Simulation summary

La-doped wurtzite Al0.75Sc0.25N with La on 8.33% of cation sites (biaxially strained (-2%) (0001) film, single Al32Sc12La4N48 SQS, coherent polarization reversal through the layered hexagonal phase) was studied in r²SCAN+rVV10 (remark: this method missed its lab check; real films switch at far lower fields), where its intrinsic switching field from the maximum slope of the energy path, forward equals 40.0 MV/cm and its intrinsic E_c from the steepest slope of the path (backward) equals 40.4 MV/cm.

the reaction Ta(N(CH3)2)(NH3)* → Ta(N(CH3)2)* + NH3* on N-terminated ε-TaN(10-11) was studied in harmonic transition-state theory on RPBE//rev-vdW-DF2, where its log10(k_1/s⁻¹), forward step, T = 200 °C equals 5.7, its log10(k_1/s⁻¹), forward step, T = 300 °C equals 6.9, its log10(k_1/s⁻¹), forward step, T = 400 °C equals 7.7 and its log10 of the reverse rate coefficient in s⁻¹ per surface site at 300 °C, for unit coverages of the reacting species equals 2.3.

Within transition-state theory on r²SCAN+rVV10, the reaction [C5H7O2]* + Ru(PhEt)(Et-chd) → [C5H7O2]Ru(PhEt)* + Et-chd (Ru(PhEt)(Et-chd) = (1-ethyl-1,4-cyclohexadiene)(ethylbenzene)ruthenium) at a full inhibitor layer of acetylacetone (enol) (bound by Hacac → C5H7O2* + ½ H2; 3.4 per nm²), less one molecule per cell, on clean TiN (100) facet (at a gas pressure of 10 Pa, in a 1.78 nm² simulation cell) (remark: not checked against measurements; a higher saddle may lie on the way; a spectator ligand has slipped on or left its metal; from a constrained structure, not a true saddle; its electronic state is in doubt; with estimated vibrations) is found to have a common logarithm of the net per-site reaction rate in s⁻¹ at 150 °C, competition from other reactions ignored of -20.8, a common logarithm of the net per-site reaction rate in s⁻¹ at 250 °C, competition from other reactions ignored of -17.1 and a common logarithm of the net per-site reaction rate in s⁻¹ at 350 °C, competition from other reactions ignored of -14.6.

Within r²SCAN on r²SCAN+rVV10 geometries, an O atom (bonded to Al and 2 Ru of the surface) of adsorbed atomic O on clean (110)-oriented RuAl surface (areal coverage of 1.00 per square nanometer) is found to have a net Bader charge of the oxygen atom in the ground state of -1.16 e, a Bader charge of O with the core hole (hole charge included) of -0.80 e and an adsorbate Bader electron gain in the core-hole state (overstates charge transfer) of 0.64.

CHCCHCHCC* + O* -> CCCHCHCC* + OH* on Mo (111) was studied in r²SCAN+rVV10//rev-vdW-DF2 (remark: the same calculation in rev-vdW-DF2 missed its lab check), where its transition-state energy relative to the separately adsorbed reactants equals 1.28 eV.

bulk ZnO (P63mc) in which strontium occupies 2.78% of the zinc positions (impurity density 1.2×10²¹ cm⁻³) (periodic charge-neutral doping, pristine r2SCAN lattice constants, SOC not included) was studied in LAK on r²SCAN geometries (remark: not checked against measurements), where its E_V(doped) − E_V(undoped) with the host cores aligned equals 0.015 eV, its VBM spectral weight equals 93 %, its projection of the VBM state onto Sr equals 0.2 %, its conduction-band shift ΔE_c relative to the undoped crystal, aligned at the host cores equals 0.091 eV, its Bloch spectral weight of the CB edge equals 95 % and its Sr contribution to the conduction band minimum equals 0.7 %.

the Si-O bond-breaking step in wet etching of low-k OSG (modeled by the Si(OSiH3)2(CH3)-OSiH3 cluster) by HF plus H3O⁺ in water (reactants plus 3 explicit H2O, preformed etchant complex conc. 1 M, associative mechanism, alt. to lowest path found) was studied in ωB97M-V/SMD//B3LYP-D4 (remark: this method missed its lab check), where its activation free energy at 25 °C (largest rise from the reactants or any earlier minimum) equals 85.3 kJ mol⁻¹.

Mn at the Σ11 (113) symmetric tilt boundary about [1-10] in fcc Ir (substituted for Ir, areal solute concentration 8.16 atoms/nm²) was studied in r²SCAN + Landauer transport (remark: this method missed its lab check on pure metals' clean boundaries; what a magnetic solute adds depends strongly on the functional; may not be converged), where its spin-up areal resistance equals 0.902 fΩ m² and its spin-down specific resistance equals 1.88 fΩ m².

Within harmonic transition-state theory on optB88-vdW//rev-vdW-DF2, Al(CH3CH(CH2)CH3)2(ad) + TiBr4(ad) → Al(CH3CH(CH2)CH3)2Br(ad) + TiBr3(ad) on γ-TiAl(110) (Al-terminated) (remark: the same calculation in rev-vdW-DF2 missed its lab check on barriers; the program warned about an electronic state; close to its periodic image, so may depend on the cell's size; a lower minimum lies just before the saddle) is found to have a base-10 logarithm of the per-site forward rate constant in s⁻¹ at 200 °C and unit coverages of 10.3, a base-10 logarithm of the per-site forward rate constant in s⁻¹ at 300 °C and unit coverages of 10.8 and a base-10 logarithm of the per-site forward rate constant in s⁻¹ at 400 °C and unit coverages of 11.0.

The O atom (of those within 4 Å) whose 1s level changes most at an O vacancy holding one H (charge +1) in amorphous phase of InGaZnO4 (3 K/ps quench) was studied in HSE06 on r²SCAN geometries (remark: such values missed their lab check; a learned potential made the glass; some sites include a lasting rearrangement of the glass), where its average absolute ¹⁷O quadrupole coupling constant C_Q for 21 sites equals 3.80 MHz, its lowest absolute value of C_Q(¹⁷O) across 21 sites equals 1.85 MHz, its unsigned ¹⁷O QCC (C_Q), max. over 21 sites equals 6.49 MHz, its variability (1 SD) in the magnitude of the ¹⁷O QCC (C_Q) across 21 sites equals 1.28 MHz, its absolute value of C_Q(¹⁷O), averaged over the 3 sites with 2 In + 1 Ga coordination equals 3.97 MHz and its absolute value of C_Q(¹⁷O), averaged over the 3 sites with 1 In + 2 Ga coordination equals 5.21 MHz.

Within r2SCAN, the CsCl-type RuSi(110) / 4 atomic planes of hcp Ru(0001) / CsCl-type RuSi(110) junction (listed bottom to top, 8:15:8 surface-cell match, strain ≤ 1.1%, close-packed rows parallel) (remark: an idealized interface) is found to have an interlayer spacing (between the Ru and the upper RuSi) of 2.20 Å, a d_min(Ru–Si) across the Ru/upper RuSi interface of 2.43 Å and a shortest Ru-Ru distance (between the Ru and the upper RuSi) of 2.66 Å.

Within PBE0-D3(BJ)//ωB97X-D3(BJ), the gas-phase dissociation SiMeF3 → SiMeF2 + F (remark: not checked against measurements) is found to have a bond dissociation energy (BDE) at 0 K of 6.78 eV.

Within a collision-limit estimate on CCSD(T)//PBE0-D3(BJ), the gas-phase reaction SiMe2(OMe)2 → SiMe2(OMe) + OMe (remark: not checked against measurements) is found to have an upper bound on log10(k∞/s⁻¹) at 200 °C of -36.8, an upper bound on log10(k∞/s⁻¹) at 300 °C of -26.9 and an upper bound on log10(k∞/s⁻¹) at 400 °C of -20.0.

Within TASK on r²SCAN+rVV10 geometries, a metal-ferroelectric-metal stack of (001)-oriented P4mm PbTiO3 and Pt(001) electrodes at zero bias (17 cation planes thick, ending in PbO, fcc Pt strained to fit the film, single domain, with Ba in place of all the outermost cations at its top interface, polarized away from the top interface) (remark: not checked against measurements; an interface reacted) is found to have an E_z in the film (+z along the out-of-plane polarization) of -2.2 MV/cm.

Within a collision-limit estimate on ωB97M-V//PBE0-D3(BJ), the gas-phase reaction AuMe3(PH3) → AuMe3 + PH3 (remark: not checked against measurements) is found to have an upper bound on log10(k∞/s⁻¹) at 200 °C of 5.0, an upper bound on log10(k∞/s⁻¹) at 300 °C of 7.2 and an upper bound on log10(k∞/s⁻¹) at 400 °C of 8.7.

An In atom (with a share of the trapped electrons; neighbours O at 2.13, 2.13, 2.22, 2.52 and 2.63 Å; nearest metal In at 3.15 Å; 1.77 Å from the defect) at an O vacancy (charge 0; the missing O was bonded to 3 In; nearest metals In at 1.8 Å, In at 1.8 Å, In at 2.1 Å, Ga at 3.6 Å and Zn at 3.7 Å) in amorphous multicomponent oxide with In, Ga and Zn cations in a mole ratio of 3:1:2 was studied in r2SCAN (remark: such values missed their lab check, which had only other elements; a learned potential made the glass), where its nuclear quadrupole interaction constant C_Q(¹¹⁵In) equals 177 MHz and its EFG tensor asymmetry equals 0.68.